Computed values

cadmium copper oxide CdCu2O3 (P3m1), +1.6% biaxial strain in the (0001) plane, other dimensions held by DFT-PBEsol => mean NN distance 1.999 Å, min. O–1NN distance 1.923 Å, longest O–neighbour distance in the first coordination sphere 2.212 Å
ordered Al0.25In0.75As (P-43m), +1.5% shear strain between [110] and [001] by DFT-PBE => mean NN distance 2.564 Å, min. Al–1NN distance 2.503 Å, longest Al–neighbour distance in the first coordination sphere 2.518 Å
CdSnO2 (P4mm), on the lattice of MgSnO2 by PBE+D3(BJ) => mean NN distance 2.195 Å, average distance from the Cd site to its 4 nearest neighbors 2.243 Å
Na3Bi2PS6 (P-3m1), on the lattice of Cu3Bi2PS6 by DFT-PBE => mean NN distance 2.618 Å, average distance from the Na site to its 6 nearest neighbors 2.650 Å
Sb2NAs (P-4m2), on the lattice of In2NAs by DFT-PBE => mean NN distance 2.326 Å, average distance from the Sb site to its 2 nearest neighbors 2.191 Å
Ti2Ta2NbNi5 (P4/mmm), on the lattice of Ti2Ta2NbRu5 by DFT-PBEsol => mean NN distance 2.655 Å, average distance from the Ni site to its first coordination shell 2.831 Å
ordered Cd0.5Zn0.5SnO3 (R3), +2.4% shear strain between [0001] and [11-20] by DFT-PBE => mean NN distance 2.084 Å, min. Cd–1NN distance 2.221 Å, longest Cd–neighbour distance in the first coordination sphere 2.561 Å
LiMg14BiO16 (P4/mmm), +2% biaxial strain in the (001) plane, other dimensions held by DFT-PBEsol => mean NN distance 2.086 Å, min. Li–1NN distance 2.158 Å, longest Li–neighbour distance in the first coordination sphere 2.248 Å
BNbO4 (Cmmm), on the lattice of BVO4 by rev-vdW-DF2 => mean NN distance 1.755 Å, average distance from the Nb site to its 6 nearest neighbors 1.943 Å
silver antimony disulfide (C2/m), on the lattice of AuSbS2 by DFT-PBE => mean NN distance 2.650 Å, average distance from the Ag site to its 4 nearest neighbors 2.614 Å
GeSb2S4, 2D sheet, on the lattice of GeSb2Se4 by rev-vdW-DF2 => mean NN distance 2.689 Å, thickness excluding van der Waals radii 9.652 Å, average distance from the S site to its first coordination shell 2.757 Å
8H-zinc monosulfide, +2% biaxial strain in the (0001) plane, other dimensions held by DFT-PBEsol => mean NN distance 2.342 Å, min. S–1NN distance 2.340 Å, longest S–neighbour distance in the first coordination sphere 2.356 Å